Task: estimate the PBE result for ordered InP0.5As0.5 in P3m1.
Answer: bulk modulus B0 53 GPa

Q: What does EAM (force field) give for Fe6CoPd in Amm2?
A: The bulk modulus B0 is 181 GPa.

Task: estimate the GLLB-SC result for a sheet of BiSbS3.
Answer: computed energy gap 1.75 eV

Task: estimate the RPBE result for lutetium orthotantalate in P-4m2.
Answer: computed energy gap 2.06 eV

Task: estimate the PBE+SOC result for ZnNaP in P4/nmm.
Answer: computed Eg (direct) 1.129 eV

Q: What does r²SCAN give for Nb3CN2 in C2/m (+1.2% [001] uniaxial strain)?
A: The density of electronic states g(E) within roughly 0.4 eV on either side of the Fermi level is 0.361 states/eV per atom, the energy relative to the unstrained structure is 1.899 meV atom⁻¹ and the axial stress under uniaxial loading (tensile positive) is 4.503 GPa.

Q: What does PET-OMat-S (machine-learned potential) give for TiVHfN3 in P3m1 (remark: without LO-TO splitting)?
A: The highest Γ-point phonon frequency is 552 cm^-1.

Task: estimate the PBE+U result for Cr4FePbO8 in I-4m2.
Answer: ΔHf -2.07 eV atom⁻¹

Task: estimate the Stillinger-Weber (force field) result for HgCdSe2 in P3m1 (at 1 GPa).
Answer: minimum optical phonon frequency ω_min at the Γ point (imaginary modes negative) 59.07 cm^-1

Q: What does PBE give for sinoite (disilicon dinitride oxide) ((001)-plane biaxial strain: -1.2%)?
A: The energy relative to the unstrained structure is 3.833 meV atom⁻¹ and the mean biaxial stress (tension positive) is -3.714 GPa.

Q: What does PBE give for tritin tetranitride in I-43d?
A: The minimum optical phonon frequency ω_min at the Γ point (imaginary modes negative) is 76.20 cm^-1.

Q: What does rev-vdW-DF2 give for TiMoS4 in P-6m2 (at 6 GPa)?
A: The computed energy gap is 0.00 eV.

Task: estimate the MACE-MPA-0+D3(BJ) (machine-learned potential) result for AlInO3 in C2/m.
Answer: ΔHf -2.48 eV atom⁻¹

Task: estimate the PBEsol+D3(BJ) result for Al2GaN3 in Immm.
Answer: CBM effective mass 0.37 m_0

Task: estimate the PBEsol result for InCuOS in R3m.
Answer: density of electronic states g(E) within roughly 0.2 eV on either side of the Fermi level 0.253 states/eV per atom and ⟨vF⟩ 3.540 10⁵ m/s

Task: estimate the PBEsol result for ScLaBiTiO6 in R3.
Answer: density ρ 7.126 g/cm3, mean distance to the closest neighbouring atom 2.076 Å, unit-cell parameter a 5.723 Å, c lattice constant 13.23 Å and average distance from the Ti site to its 6 nearest neighbors 1.995 Å

Q: What does LDA give for In2SeS in R3m?
A: The minimum optical phonon frequency ω_min at the Γ point (imaginary modes negative) is 44.09 cm^-1.

Q: What does RPBE give for B8N7P in Cm (-1.6% uniaxial strain along [100])?
A: The computed Eg (direct) is 1.077 eV.

Task: estimate the PBE result for NiPtSi in P63/mmc.
Answer: atomic volume 12.9 Å³ per atom

Q: What does PET-OMAD-S (machine-learned potential) give for cubic BaSnO3 in Pm-3m (-2.4% biaxial strain in the (110) plane) (remark: without LO-TO splitting)?
A: The highest Γ-point phonon frequency is 705 cm^-1.
Experimentally, BaSnO3 (cubic perovskite, Pm-3m) has a highest zone-centre phonon of 723 cm⁻¹ (single crystal, LO3 mode, flux-grown, far-IR spectroscopy).

Q: What does WC give for ordered Sc0.75In0.25N in R-3m (+2.4% [0001] uniaxial strain)?
A: The reciprocal of the direction-averaged inverse hole effective mass is 0.404 m_0.

Task: estimate the HSE06@PBE result for Al3In2NP4 in Cm ((010)-plane biaxial strain: -1%).
Answer: computed Eg (direct) 1.652 eV

Q: What does HSEsol give for a sheet of tungsten(IV) telluride (remark: doubtful: the step to a band edge, which was taken from another method's bands, may not hold here)?
A: The IP is 5.11 eV.

Task: estimate the PBE result for WGePt in Amm2 (remark: doubtful: the cells may differ in a second way, such as a distortion that only some of them made, so their differences needn't come from the stated change).
Answer: mean distance to the closest neighbouring atom 2.721 Å, unit-cell parameter a 7.768 Å, b 3.894 Å, c lattice constant 12.79 Å and average distance from the Pt site to its 10 nearest neighbors 2.815 Å

Task: estimate the PBE result for WZ aluminium arsenide.
Answer: static dielectric constant 11.5
Experimentally, AlAs (zincblende, F-43m) has a static permittivity of 10.1 (298 K).

Q: What does PBEsol give for W2O3Se3 in Cmmm?
A: The density ρ is 6.667 g/cm3, the mean distance to the closest neighbouring atom is 2.111 Å, the unit-cell parameter a is 8.729 Å, the b is 9.849 Å, the c lattice constant is 3.781 Å and the average distance from the Se site to its 2 nearest neighbors is 2.478 Å.

Q: What does PET-OMat-S (machine-learned potential) give for Al4Cu3NiTi4 in Pm ((001)-plane biaxial strain: -1.5%)?
A: The energy relative to the unstrained structure is 5.387 meV atom⁻¹ and the mean biaxial stress (tension positive) is -4.090 GPa.

Task: estimate the r²SCAN result for TaVGe4 in Pmc21.
Answer: maximum distance from Ta to its first-shell neighbors 2.943 Å

Task: estimate the PBEsol result for ordered Ba0.25Sr0.75SiN2 in Cm ((001)-plane biaxial strain: +3%).
Answer: reciprocal of the direction-averaged inverse hole effective mass 0.847 m_0, energy relative to the unstrained structure 16.57 meV atom⁻¹ and mean biaxial stress (tension positive) 6.098 GPa

Q: What does EAM (force field) give for CuPt2Co6Fe5 in P4mm?
A: The bulk modulus B0 is 203 GPa.

Q: What does WC give for a sheet of hafnium(IV) oxide?
A: The reciprocal of the direction-averaged inverse hole effective mass is 1.679 m_0.

Q: What does mBJ give for ordered Sn0.2Si0.8C in Imm2 ((001) in-plane biaxial strain of +1%, no out-of-plane cell relaxation) (remark: doubtful)?
A: The CBM effective mass is 0.33 m_0.